Computed values

1. Ag2MgSnS4 (I-4), strontium substituting for silver, Wyckoff site 2c, atomic coordinates 0, 0.5, 0.25: r²SCAN with HSE06 band edges (+1/0) CTL above the VBM 1.89 eV, (+1/0) CTL below the CBM 0.04 eV
2. TiSnO4 (Cmmm), oxygen-site vacancy, Wyckoff position 4j (0, 0.19, 0.5): r²SCAN with HSE06 band edges (remark: further charges may be stable; By its imaginary polar vibration the perfect crystal would distort at 0 K, and these numbers are for the undistorted form) (+2/0) CTL above the VBM 2.69 eV, (+2/0) CTL below the CBM 0.71 eV
3. Cu2CdGeSe3S (Cm), holmium substituting for cadmium: HSE (remark: 4f levels left out) (+1/0) CTL above the VBM 1.01 eV, (+1/0) CTL below the CBM 0.01 eV
4. Li4InAsO6 (C2), fluorine substituting for oxygen, Wyckoff site 4c, atomic coordinates 0.22, 0.01, 0.73: HSE (+1/-1) CTL above the VBM 3.65 eV, (+1/-1) CTL below the CBM 1.24 eV
5. Ge3SeS2 (P21/m), nitrogen substituting for sulfur, Wyckoff 2e, x = 0.95, y = 0.25, z = 0.61: r²SCAN+rVV10 with HSE06 band edges (0/-1) CTL above the VBM 0.02 eV, (0/-1) CTL below the CBM 0.88 eV
6. perovskite CaZrS3 (Pnma), calcium-on-zirconium antisite: r²SCAN with HSE06 band edges (remark: further charges may be stable) (0/-1) CTL above the VBM 0.23 eV, (0/-1) CTL below the CBM 1.80 eV, (-1/-2) CTL above the VBM 0.30 eV, (-1/-2) CTL below the CBM 1.73 eV
7. HfO2 (Pca21), nickel substituting for hafnium: HSE (+2/-1) CTL above the VBM 0.99 eV, (+2/-1) CTL below the CBM 5.10 eV, (-1/-2) CTL above the VBM 1.28 eV, (-1/-2) CTL below the CBM 4.81 eV, (-2/-3) CTL above the VBM 5.24 eV, (-2/-3) CTL below the CBM 0.84 eV
8. Ba4Nb2O9 (P63/m), potassium substituting for barium, Wyckoff 4f, x = 1/3, y = 2/3, z = 0.14: DD-RSH-CAM (+1/-1) CTL above the VBM 2.15 eV, (+1/-1) CTL below the CBM 4.59 eV
9. GaAlP2 (R3m), magnesium substituting for gallium: DD-RSH-CAM (0/-1) CTL above the VBM 0.07 eV, (0/-1) CTL below the CBM 2.30 eV
10. Cu2MgSiTe4 (I-42m), Li on Mg's site: r²SCAN+rVV10 with HSE06 band edges (0/-1) CTL above the VBM 0.07 eV, (0/-1) CTL below the CBM 1.49 eV
11. MgO, defect pair of fluorine substituting for oxygen and gallium substituting for magnesium: PBE0 (+2/0) CTL above the VBM 5.07 eV
12. AgZnPO4 (P21/c), silver-on-zinc antisite: HSE (remark: further charges may be stable) (0/-1) CTL above the VBM 1.19 eV, (0/-1) CTL below the CBM 2.40 eV
13. AgCu2PS4 (Pmn21), native silver interstitial: r²SCAN with HSE06 band edges (+1/-1) CTL above the VBM 1.81 eV, (+1/-1) CTL below the CBM 0.61 eV
14. AgMg2InTe4 (I-42m), magnesium-on-indium antisite: r²SCAN+rVV10 with HSE06 band edges (0/-1) CTL above the VBM 0.15 eV, (0/-1) CTL below the CBM 1.91 eV
15. ZrSe3 (P21/m), phosphorus substituting for selenium, Wyckoff 2e, x = 0.04, y = 0.25, z = 0.83: r²SCAN+rVV10 with HSE06 band edges (0/-1) CTL above the VBM 0.44 eV, (0/-1) CTL below the CBM 0.60 eV
16. AgZnGaS3 (Cm), hydrogen interstitial: r²SCAN with HSE06 band edges (+1/-1) CTL above the VBM 1.57 eV, (+1/-1) CTL below the CBM 0.36 eV